Crystal, Symmetry, Case, Functional, Remark, Result
LuAlNb2O8, Cm, -, HSE, -, lowest optical phonon at the zone centre (negative if imaginary) 87.36 cm⁻¹
GaB3Sb2As2, Cm, -, PET-OMAD-S (machine-learned potential), -, formation energy 0.24 eV/atom
CoBi2O6, P-31m, +1.6% uniaxial strain parallel to [0001], PBEsol+SOC, -, magnetic moment 0.35 μB/atom
CsKAgF5, Pmmm, -, HSE, doubtful: it relaxed to a cell whose proportions differ from the given one's by over 8%, volume 21.2 Å³/atom
MgHfF6, Fm-3m, -, HSE, -, volume 15.7 Å³/atom
NaBrF2, P63/mmc, -, GGA-PBEsol, -, formation energy -1.74 eV/atom
MnCo4Ga3, R-3m, "-3.6% biaxial strain in (0001), no Poisson relaxation", r²SCAN, -, magnetic moment 0.67 μB/atom
CaHOI, P63mc, at 1.5 GPa, r²SCAN, -, static dielectric constant 7.4
1T-TiTe2, P-3m1, +1.5% shear strain between [1-100] and [11-20], LDA, -, density of states within about 0.2 eV of the Fermi level 0.469 states/eV per atom; mean Fermi velocity 4.445 10⁵ m/s; energy relative to the unstrained cell 0.600 meV/atom; shear stress 0.525 GPa
Sr2ZnO3, Immm, -, rigid-ion Morse (force field), without LO-TO splitting, highest zone-center phonon 492 cm-1
CrZnSn2O6, R3, -, GGA-PBEsol, -, elastic constant C33 152.4 GPa; elastic constant C44 57.83 GPa; largest spin moment on one atom 2.665 μB; Poisson's ratio (Hill average) 0.316; longitudinal speed of sound in a polycrystal 5.780 km/s; transverse speed of sound in a polycrystal 2.996 km/s
ScSbNi2O6, R3, -, HSE, not the ground state, calculated band gap 4.24 eV